First-principles data

Formula; Space group; Theory; Energy of formation [eV/atom]
rhombohedral lithium antimonate; R-3, no. 148; DFT (r2SCAN); -1.82
tetragonal V2RuB2; P4/mbm, no. 127; DFT (r2SCAN); -0.67
monoclinic Bi2FeO6; C2, no. 5; DFT (r2SCAN); -1.20
pyrite-type magnesium ditelluride; Pa-3, no. 205; r2SCAN+rVV10; -0.72
FeAlSi; Fddd; DFT (r2SCAN); -0.15
body-centered cubic selenium hexafluoride; -; r2SCAN+rVV10; -1.78
orthorhombic Sr2Fe(CN)2; Ibam, no. 72; DFT (r2SCAN); -0.61
CuAsTe; Pnma; r2SCAN+rVV10; -0.05
PdAg4Au7; P-1; DFT (r2SCAN); -0.09
orthorhombic LaSiAs3; Pna2_1, no. 33; DFT (r2SCAN); -0.80
rhombohedral Ca3Ni7B2; R-3m, no. 166; DFT (r2SCAN); -0.32
monoclinic MnBO3; C2/c, no. 15; r2SCAN+U; -2.35
orthorhombic Ti2VO5; Cmcm, no. 63; r2SCAN+U; -3.02
tetragonal Hf2GaSb3; P-4m2, no. 115; rev-vdW-DF2; -0.46
orthorhombic yttrium nickelate perovskite; -; DFT (r2SCAN); -2.52
half-Heusler lithium zinc antimonide; -; DFT (r2SCAN); -0.45
cubic Fe7Co; Im-3m, no. 229; DFT (r2SCAN); -0.06
BaMg2Bi2; P-3m1; DFT (r2SCAN); -0.80
AgHg2GaS4; I-42m; DFT (r2SCAN); -0.42
tetragonal Mn6AlGe; P4/mmm, no. 123; DFT (r2SCAN); -0.17
tetragonal NaBeAsO4; I-4, no. 82; DFT (r2SCAN); -2.08
Cs2VSe3; Cmcm; DFT (r2SCAN); -1.27
tetragonal Ru2Ge3; -; hybrid DFT (HSE06); -0.49
tetragonal SrAuAl6; P4/mmm, no. 123; OFR2; -0.34